| Compound | Symmetry | Functional | Shear sound speed (polycrystalline) [km s⁻¹] | Debye temperature ΘD from the average sound velocity [K] |
|---|---|---|---|---|
| Cd2Mg3ZnO6 | Cm, #8 | MACE-MPA-0 (machine-learned potential) | 2.598 | 365.1 |
| V2WSi3Ge3 | C2 | MACE-MPA-0 (machine-learned potential) | 4.130 | 567.9 |
| Cr2Co5Ni | I4/mmm, #139 | PET-OMat-S (machine-learned potential) | 3.719 | 551.3 |
| KSnH | Ama2, #40 | PBEsol | 1.674 | 185.4 |
| Hg2MgBe2Se3Te2 | Cm, #8 | PET-OMat-S (machine-learned potential) | 1.803 | 202.1 |
| Co4Cu3 | R-3m, #166 | PBEsol | 3.113 | 468.6 |
| Cs2PdTeSe | Pmc21, #26 | PBEsol | 1.073 | 111.5 |
| Cr2MoCo5 | Cmmm, #65 | PBEsol | 3.808 | 571.3 |
| CdHgZn3Se5 | Imm2, #44 | PBEsol | 1.883 | 216.3 |
| TaNbO5 | Cm, #8 | PBEsol | 2.231 | 285.9 |
| RhAsP | P21 | PBEsol | 3.697 | 485.7 |
| Mg2Zn2SnSiO8 | C2/m | SevenNet-0 (machine-learned potential) | 3.391 | 506.7 |